First-principles data

monoclinic AlGaNSb(010) surface [Cc, monoclinic], 3.7-Å-thick slab by MS1 (remark: doubtful: it includes the strain energy of another functional's geometry) → surface energy per unit area 0.25 J/m²
monoclinic MoTa3 [C2/m, monoclinic] by r²SCAN → DOS within ~0.2 eV of E_F 0.953 states/eV per atom
scheelite-type BaMoO4, iron atom occupying a molybdenum lattice site (Fe_Mo), substitution level 1/4 by PBEsol+U → total magnetization of the cell 1.999 μB, highest spin moment of any atom 1.563 μB
trigonal HfS4V [P-3m1, trigonal] by HSE06+D3(BJ) → DOS within ~0.4 eV of E_F 0.058 states/eV per atom, electron spin polarization in an energy window around E_F 64.93 %, highest spin moment of any atom 1.166 μB